Simulation summary

Si(nPr)Cl3 adsorbed on W(110), with half a layer of O in threefold hollows (2×1), adsorbed without dissociation, 0.88/nm²; r²SCAN+rVV10 (remark: at best metastable, as a reacted form is lower in r2SCAN+rVV10); min. d(Cl–W), adsorbate Cl to surface W 3.32 Å; largest Si-Cl bond length change, adsorbed minus free molecule 0.022 Å